When L21 HfNi2Ga (on the lattice of TiNi2Ga) is calculated with DFT (PBEsol), the net magnetic moment μ is 0.00 Bohr magnetons per atom. When CaO2 (calcium dioxide) (Cmcm) is calculated with HSE06 hybrid DFT (remark: without LO-TO splitting), the ω_max(Γ) is 946 cm-1.